DFT results

r2SCAN on r2SCAN+rVV10 geometries run on bare monoclinic HfO2(-111), surface O atom (bonded to 3 Hf, and to Zr of the adsorbate; 0.9 Å below the adsorbate-free surface's top heavy atom) beside the adsorbed product of the step ZrCl4 → ZrCl3* + Cl*, coverage 0.76 per nm² (remark: the product may have lower forms) finished: Bader atomic charge q(O) in the electronic ground state = -1.37 e, final-state Bader charge of O, including the core-hole charge = -0.84 e